First-principles data

When a shorted metal-ferroelectric-metal structure of Pca2_1 Hf0.5Zr0.5O2(001) with Pd(111) as top and bottom electrodes (8 cation planes thick, ordered alloy, fcc Pd strained to fit the film, abrupt single-domain model, polarization counted from cubic fluorite, at the interface that the polarization points toward) is calculated with r2SCAN+rVV10 (remark: not checked against measurements; the electrode is strained by up to 5.4%), the surface density of contacts between the film's Hf and the electrode's Pd is 15.1 per nm², the d_min(Hf_film–Pd_electrode) is 2.79 Å and the average contact length d_avg from hafnium in the film to palladium in the electrode is 3.07 Å.